Simulation summary

Q: What does DFT-HSE06 give for the (100) surface of In2GaAl2Sb5 (space group I-4m2, No. 119) (d_slab = 8.9 Å)?
A: The mean distance to the nearest neighbour is 2.706 Å, the distance between the film's outermost nuclei is 7.548 Å and the shortest distance between two atoms is 2.637 Å.

Task: estimate the DFT-PBEsol result for NbNi8 (space group I4/mmm, No. 139).
Answer: lowest optical phonon at the zone centre (negative if imaginary) 167.1 cm⁻¹

Task: estimate the DFT-r2SCAN result for the (001) surface of Au6AgIn3 (space group P21/m) (10.1 Å film).
Answer: density of states within about 0.2 eV of the Fermi level 0.310 states/eV per atom

Task: estimate the vdW-DF3-opt2 result for the (100) surface of MgPt2Al (space group I4/mmm) (4.1 Å film) (remark: doubtful).
Answer: work function 4.34 eV

Q: What does r2SCAN+D3(BJ) give for BeZnS2 (space group Pna2_1, No. 33)?
A: The formation energy is -1.14 eV/atom.

Task: estimate the PBEsol+DMFT result for Ni3AuPb6 (space group C2/m).
Answer: largest lasting moment of a d shell in the paramagnet 0.065 μB, largest instantaneous moment of a d shell 0.964 μB and mass enhancement of the quasiparticles 1.209

Q: What does DFT-PBEsol give for Mn4PdNi5 (space group Pmmm, No. 47)?
A: The formation energy is 0.03 eV/atom.

Q: What does DFT-PBEsol give for the (110) surface of Ti5TaCo4 (space group P4/mmm, No. 123) (d_slab = 6.3 Å)?
A: The surface energy is 2.15 J/m2.

Q: What does GAM give for Sc2S3 (space group Fddd)?
A: The calculated smallest direct gap is 1.364 eV.
As measured, it has a band gap of 2.78 eV.

Task: estimate the DFT-PBEsol result for Au substituting for Pt (next to 3 Pt and 9 Rh) in Rh7Pt5 (space group C2/m) (6.67% Au).
Answer: density of states within about 0.4 eV of the Fermi level 1.539 states/eV per atom

Q: What does HSE03 give for FeCo4Ni7 (space group P-1, No. 2)?
A: The density of states within about 0.4 eV of the Fermi level is 0.331 states/eV per atom, the spin polarisation near the Fermi level is -31.18 % and the largest spin moment on one atom is 3.353 μB.

Task: estimate the MGGAC result for Ba2Au5Ag5 (space group Pmmm, No. 47).
Answer: density of states within about 0.4 eV of the Fermi level 0.398 states/eV per atom

Q: What does DFT (LDA) give for MnRu5Al4 (space group P4/mmm) (remark: doubtful: it includes the strain energy of another functional's geometry)?
A: The formation energy is -0.49 eV/atom.

Q: What does rVV10 give for Fe substituting for Mo (Fe_Mo) (site 3 of 3) in WMo3S6Te2 (space group P3m1, No. 156) (Fe doping level: 8.33%) (remark: doubtful: the moment doesn't fit the electron count, so bands are partly filled on this k-mesh)?
A: The net spin moment of the cell is 2.105 μB and the largest spin moment on one atom is 1.958 μB.

Task: estimate the rVV10 result for an isolated sheet of MgGe2I6 (space group C2/m, No. 12) (layer number N = 1).
Answer: electron affinity 3.69 eV

Q: What does r2SCAN+rVV10 give for a neutral Cr-on-Fe antisite in Cr2FeGaN (space group P4/mmm) (30-atom cell)?
A: The net spin moment of the cell is 42.63 μB and the largest spin moment on one atom is 2.401 μB.

Task: estimate the DFT-r2SCAN result for a neutral Ru monovacancy (V_Ru) in LaBiRu2O6 (space group Imm2, No. 44) (pure-element reservoirs, 30-atom supercell).
Answer: formation energy -1.08 eV

Task: estimate the PET-MAD-S 1.6 (machine-learned potential) result for Mg2STe (space group P3m1).
Answer: shear modulus (Hill average) 18.19 GPa, Young's modulus (Hill average) 48.02 GPa, elastic constant C11 70.70 GPa, elastic constant C12 33.02 GPa, elastic constant C13 29.67 GPa and elastic constant C33 74.23 GPa

Q: What does DFT-r2SCAN give for Zr4NbC5 (space group I4/mmm)?
A: The density of states within about 0.4 eV of the Fermi level is 0.205 states/eV per atom.

Task: estimate the HSEsol result for the (100) surface of alpha-WB (space group I41/amd) (4.7 Å film).
Answer: density of states within about 0.2 eV of the Fermi level 0.389 states/eV per atom

Q: What does DFT-r2SCAN give for In substituting for Zn (In_Zn) in Ba4Au3Zn (space group Pmm2, No. 25) (1 out of 4)?
A: The lattice constant a is 4.574 Å, the lattice constant b is 4.921 Å, the lattice constant c is 12.29 Å, the mean distance from the doped site to its 2 nearest neighbours is 3.016 Å and the change in volume per atom is 0.959 %.

Task: estimate the DFT-PBEsol result for TiV27Co4 (space group I4/mmm, No. 139).
Answer: density of states within about 0.4 eV of the Fermi level 1.329 states/eV per atom

Q: What does DFT-PBEsol give for Au substituting for Zn (next to 8 Mg and 4 Zn) in Mg5Zn3 (space group C2/m) (1 in 12) (remark: doubtful)?
A: The density of states within about 0.4 eV of the Fermi level is 0.319 states/eV per atom.

Task: estimate the optPBE-vdW result for Ca2RhPt3Si4 (space group C222, No. 21).
Answer: density of states within about 0.4 eV of the Fermi level 0.400 states/eV per atom